First-principles data

NaMo2O5 (C2/m, monoclinic)
functional: r2SCANh
enthalpy of formation: -2.0 eV atom⁻¹

La2Pd2S5 (P42/m, tetragonal)
functional: r2SCAN+rVV10
enthalpy of formation: -1.6 eV atom⁻¹

EuGe39Se32S8 (P1, triclinic)
functional: r2SCAN
enthalpy of formation: -0.2 eV atom⁻¹

Al7GeW12O48 (P1, triclinic)
functional: r2SCAN
enthalpy of formation: -2.5 eV atom⁻¹

ordered PbZr0.4Ti0.6O3 (Pmm2, orthorhombic)
functional: HSE06
enthalpy of formation: -2.4 eV atom⁻¹

Zr36Ni11N12Po (Pm, monoclinic)
functional: r2SCAN
enthalpy of formation: -1.0 eV atom⁻¹

In2SnO5 (Pnma)
functional: r2SCAN
enthalpy of formation: -1.8 eV atom⁻¹

BaAl4 (Cmcm, orthorhombic)
functional: r2SCAN
enthalpy of formation: -0.2 eV atom⁻¹
measured: BaAl4 (I4/mmm): formation enthalpy -28 kcal/mol (298 K)